Simulation summary

- wurtzite AlN with 33.3% Lu on the cation sublattice, unstressed, one Al$_{32}$Lu$_{16}$N$_{48}$ SQS, +P to −P along the lowest unconstrained path located, 48 f.u. switched: r2SCAN+rVV10 (remark: not checked against measurements) polarisation switching barrier 52.2 meV per formula unit
- polar orthorhombic (Pca21) Hf$_{0.5}$Zr$_{0.5}$O$_{2}$ with Y on 6.25% of the cation sites and compensating vacancies on 1.56% of the O sites, (001) epitaxial film, biaxial strain of +3%, alloy modelled by one Hf$_{15}$Zr$_{15}$Y$_{2}$O$_{63}$ SQS, spatially uniform switching by oxygen transit through the metal planes, via Pbcm: GGA-PBEsol (remark: not checked against measurements) polarisation switching barrier 157.3 meV per formula unit, ΔE(reversed − initial), same dopant site occupancy 4.8 meV per formula unit, spontaneous polarization P$_{s}$ (half the switched charge along c) 71.4 μC/cm2
- polar Pca2₁ phase of HfO$_{2}$ with 12.5 cat.% Lu and 12.5 cat.% Nb, stress-free cell, one SQS of composition Hf$_{24}$Lu$_{4}$Nb$_{4}$O$_{64}$, uniform +P to -P reversal, polar ↔ spacer layers: GGA-PBEsol (remark: not checked against measurements; another path to the same state is lower) polarisation switching barrier 72.4 meV per formula unit
- polar Pca2₁ phase of Hf$_{0.5}$Zr$_{0.5}$O$_{2}$ with 6.25 cat.% Y and 6.25 cat.% Ta, 0 GPa, one Hf$_{14}$Zr$_{14}$Y$_{2}$Ta$_{2}$O$_{64}$ quasirandom supercell, spatially uniform +P to −P switching, tetragonal pathway: GGA-PBEsol (remark: not checked against measurements) polarisation switching barrier 50.7 meV per formula unit, ΔE(reversed − initial), same dopant site occupancy -3.8 meV per formula unit, spontaneous polarization P$_{s}$ (half the switched charge along c) 53.7 μC/cm2
- wurtzite ZnO with 33.3% Mg on the cation sublattice, fully relaxed, one Zn$_{32}$Mg$_{16}$O$_{48}$ SQS, uniform switching through the layered hexagonal (P6_3/mmc) structure: GGA-PBEsol (remark: not checked against measurements) polarisation switching barrier 59.3 meV per formula unit, ΔE(reversed − initial), same dopant site occupancy -0.1 meV per formula unit
- polar orthorhombic (Pca21) HfO$_{2}$ with Ce on 6.25% of the cation sites, (111) epitaxial film, biaxial strain of +3%, alloy modelled by one Hf$_{30}$Ce$_{2}$O$_{64}$ SQS, spatially uniform switching by oxygen transit through the metal planes, via Pbcm: r2SCAN+rVV10 (remark: not checked against measurements) polarisation switching barrier 183.3 meV per formula unit, ΔE(reversed − initial), same dopant site occupancy -9.5 meV per formula unit, spontaneous polarization P$_{s}$ (half the switched charge along c) 76.3 μC/cm2, spontaneous polarisation normal to the film surface, P$_{s}$,⊥ 43.0 μC/cm2
- wurtzite AlN alloyed with Mg and Ta at 25% and 12.5% of the cation sites, respectively, film orientation (0001), biaxial strain +2%, one Al$_{30}$Mg$_{12}$Ta$_{6}$N$_{48}$ SQS, switching path: uniform, via layered hexagonal: r2SCAN+rVV10 (remark: not checked against measurements) polarisation switching barrier 102.7 meV per formula unit, ΔE(reversed − initial), same dopant site occupancy -0.8 meV per formula unit, spontaneous polarization P$_{s}$ (half the switched charge along c) 110.1 μC/cm2
- wurtzite AlN with 8.33% In on the cation sublattice, (0001) film, in-plane biaxial strain 0%, a single quasi-random Al$_{44}$In$_{4}$N$_{48}$ configuration, best (lowest) unconstrained path found for reversing P in 48 f.u.: DFT-LDA (remark: not checked against measurements) polarisation switching barrier 95.6 meV per formula unit
- polar Pca2₁ phase of ZrO$_{2}$ with 12.5 cat.% Y and 12.5 cat.% Nb, fully relaxed, one Zr$_{24}$Y$_{4}$Nb$_{4}$O$_{64}$ SQS, uniform shift-across (SA) switching path through Pbcm, O passing through the cation planes: DFT-LDA (remark: not checked against measurements) polarisation switching barrier 118.7 meV per formula unit, ΔE(reversed − initial), same dopant site occupancy 0.4 meV per formula unit, spontaneous polarization P$_{s}$ (half the switched charge along c) 66.2 μC/cm2
- polar orthorhombic (Pca21) Hf$_{0.5}$Zr$_{0.5}$O$_{2}$ with La on 6.25% of the cation sites and compensating vacancies on 1.56% of the O sites, (111) film, in-plane biaxial strain 0%, a single quasi-random Hf$_{15}$Zr$_{15}$La$_{2}$O$_{63}$ configuration, best (lowest) unconstrained path found for reversing P in 32 f.u.: r2SCAN meta-GGA (remark: not checked against measurements) polarisation switching barrier 46.6 meV per formula unit
- polar orthorhombic (Pca21) Hf$_{0.5}$Zr$_{0.5}$O$_{2}$ with Ge on 6.25% of the cation sites, (001) film, in-plane biaxial strain -2%, a single quasi-random Hf$_{15}$Zr$_{15}$Ge$_{2}$O$_{64}$ configuration, best (lowest) unconstrained path found for reversing P in 32 f.u.: HSE06 on r2SCAN+rVV10 geometries (remark: not checked against measurements) polarisation switching barrier 15.4 meV per formula unit
- polar orthorhombic (Pca21) ZrO2 with Sc on 6.25% of the cation sites and compensating vacancies on 1.56% of the O sites, (111) film at -2% biaxial strain, one quasi-random Zr30Sc2O63 cell, uniform polarization reversal with oxygen crossing the cation planes, through Pbcm: GGA-PBEsol (remark: not checked against measurements) polarisation switching barrier 123.9 meV per formula unit, ΔE(reversed − initial), same dopant site occupancy 6.5 meV per formula unit, spontaneous polarization P$_{s}$ (half the switched charge along c) 65.4 μC/cm2
- wurtzite-type GaN with scandium on 16.7% of the cation sites, segregated to every second (0001) plane, Ga$_{40}$Sc$_{8}$N$_{48}$ cell at zero stress, most favorable ferroelectric switching path found without constraints in 48 formula units: HSE06 on r2SCAN+rVV10 geometries (remark: not checked against measurements) polarisation switching barrier 93.1 meV per formula unit
- polar orthorhombic (Pca21) Hf$_{0.5}$Zr$_{0.5}$O$_{2}$ with Ce on 6.25% of the cation sites, unstressed, one Hf$_{15}$Zr$_{15}$Ce$_{2}$O$_{64}$ SQS, +P to −P along the lowest unconstrained path located, 32 f.u. switched: DFT-LDA (remark: not checked against measurements; its saddle is one of uniform reversal) polarisation switching barrier 41.5 meV per formula unit
- polar orthorhombic (Pca21) Hf0.5Zr0.5O2 with Sn on 6.25% of the cation sites, stress-free, one quasi-random Hf15Zr15Sn2O64 cell, uniform polarization reversal with the polar and spacer layers swapping roles: r2SCAN+rVV10 (remark: not checked against measurements; another path to the same state is lower) polarisation switching barrier 74.2 meV per formula unit
- HfO$_{2}$ in the polar orthorhombic Pca2_1 structure doped with Sn at 6.25% of cation sites and containing uncompensated O vacancies at 1.56% of O sites, 0 GPa, one Hf$_{30}$Sn$_{2}$O$_{63}$ quasirandom supercell, spatially uniform +P to −P switching, tetragonal pathway: GGA-PBEsol (remark: not checked against measurements; the tetragonal structure is distorted) polarisation switching barrier 68.0 meV per formula unit, ΔE(reversed − initial), same dopant site occupancy 28.0 meV per formula unit, spontaneous polarization P$_{s}$ (half the switched charge along c) 49.2 μC/cm2